DFT results

1. SrGe2 (strontium digermanide) (P-3m1, trigonal), (11-20) surface, 4.1 Å film: DFT-PBEsol E_vac − EF 3.69 eV
2. rutile germania (110) surface, 9.4 Å film: HSE06@PBE ionisation energy 9.02 eV
3. ordered CdS0.5Se0.5 (11-20) surface (P3m1, trigonal), 6.3 Å film: HSE06@PBE ionisation energy 6.53 eV
4. θ-Al2O3 (C2/m), Ce substituting for Al (4-fold site), 1 in 12: DFT-PBE substitution energy 1.91 eV